The band of the Si-Si stretch of SiH3 bonded to Si (mixed with the motion of the slab's own bonds; one mode per cell) at the reacting site after the step SiH4(g) → SiH3* + H* (at two neighbouring top atoms (bare Si and bare Si)) on otherwise H-terminated Si(111) (A$_{cell}$ = 1.2 nm²) was studied in PBEsol (remark: not checked against measurements; the product may have lower forms; rough, from few k-points), where its infrared intensity (per cell, summed over both in-plane directions) equals 0.0 km/mol.